First-principles data

a single Cu adatom on Cu(100) with Zr in a quarter of its top layer / r2SCAN+rVV10 (remark: not checked against measurements; the adatom is metastable, as it's lower once it enters or rearranges the surface; the adatom is partly embedded, or the surface buckles under it; the added element's arrangement is assumed) / activation barrier for atomic exchange between the adatom and the surface layer 0.341 eV
single Sn atom adsorbed on Pd(100) / RPBE (remark: the same calculation in r2SCAN+rVV10 missed its lab check on barriers; the program warned about an electronic state; the slab's magnetism may be an artefact) / activation barrier for atomic exchange between the adatom and the surface layer 0.713 eV